crystal & case & method & remark & shortest Ni-Si bond distance [Å] & largest bond length d(Ni–Si) [Å] & d(Ni–C_ads) [Å] & d(Ni–Al_ads) [Å] \\
\hline
pristine NiSi(010) in the Pnma setting with b as the smallest lattice parameter & surface Ni atom (bonded to 4 Si, and to C and Al of the adsorbate; 0.3 Å above the adsorbate-free surface's top heavy atom) beside intact adsorbed AlMe2Cl, coverage 0.89 per nm² & r2SCAN+rVV10 & the thin slab distorts; the surface is metastable, as it has a lower form; at best metastable, as a reacted form is lower & 2.26 & 2.37 & 2.23 & 2.44 \\